- Heusler MnCo2Sn, Ge dopant on a Co site (Ge_Co), doped with 6.25% germanium: PBEsol unit-cell edge length a 5.944 Å, ⟨d⟩ from the doped site to its 8 NNs 2.643 Å, relative change in mean atomic volume 2.238 %
- TaMoN in P4/nmm, tetragonal, Sb dopant on a Mo site (Sb_Mo), on 1 of 8 sublattice sites: r2SCAN unit-cell edge length a 3.063 Å, lattice parameter c 8.021 Å, average distance from the dopant site to its nearest neighbor 2.615 Å, relative change in mean atomic volume 1.706 %